Simulation summary

Formula	Case	Theory	Result
second transition state in the aqueous cleavage of the Ga-O bond of Ga(OH)2(H2O)-OIn(OH)2(H2O) (a cluster model of an oxide of In, Ga, Zn or Sn, such as IGZO or ITO) by H2O2 (keeping its O-O bond)	3 further explicit waters, etchant at 1 mol/L, a path on which the metal first binds the new group; at this point: Ga-O breaks	B3LYP-D4/C-PCM	magnitude of the imaginary frequency 58 cm-1
TS for the abstraction AlH(CH3)2 + CF3 → Al(CH3)2 + CHF3 in the gas phase	doublet PES	ωB97X-D3(BJ)	magnitude of the imaginary frequency 908 cm-1; Al-C distance (additional bond between the two reactants) 2.66 Å; Al-C Mayer bond order (additional bond between the two reactants) 0.15; Al-F distance (additional bond between the two reactants) 2.11 Å; Al-F Mayer bond order (additional bond between the two reactants) 0.27; total Hirshfeld charge on the first reactant's atoms 0.02 e
gas-phase TS for protolytic formation of Hf(NH2NH)(CH3O)3 from Hf(CH3O)4 and N2H4 with release of CH3OH	singlet-state reaction	ωB97X-D3(BJ)	magnitude of the imaginary frequency 960 cm-1; total Hirshfeld charge on the first reactant's atoms -0.15 e
gas-phase transition structure for abstraction by Br from Ga(C2H5)3, forming Ga(CH3CH)(C2H5)2 and HBr	doublet PES	ωB97X-D3(BJ)	magnitude of the imaginary frequency 128 cm-1; Ga-Br distance (additional bond between the two reactants) 3.00 Å; Ga-Br Mayer bond order (additional bond between the two reactants) 0.16; total Hirshfeld charge on the first reactant's atoms -0.03 e; net spin population on the first reactant's atoms 0.97
first-order saddle point on the gas-phase ligand-exchange pathway from IrCl3 + SiH2I2 to IrCl2I + SiH2ClI	triplet PES	ωB97X-D3(BJ)	magnitude of the imaginary frequency 79 cm-1; total Hirshfeld charge on the first reactant's atoms -0.12 e; net spin population on the first reactant's atoms 1.88
the transition state of the gas-phase protolysis NbBr5 + (CH3)3CNH2 → Nb((CH3)3CNH)Br4 + HBr	singlet path	ωB97X-D3(BJ)	magnitude of the imaginary frequency 485 cm-1; total Hirshfeld charge on the first reactant's atoms -0.02 e
gas-phase TS for protolytic formation of Ga(C2H5)2Br from Ga(C2H5)3 and HBr with release of C2H6	singlet-state reaction	ωB97X-D3(BJ)	magnitude of the imaginary frequency 649 cm-1; total Hirshfeld charge on the first reactant's atoms 0.03 e
the transition state of the gas-phase protolysis MnCp2 + CH3OH → Mn(CH3O)Cp + CpH	sextet path	ωB97X-D3(BJ)	magnitude of the imaginary frequency 959 cm-1; total Hirshfeld charge on the first reactant's atoms 0.11 e; net spin population on the first reactant's atoms 4.89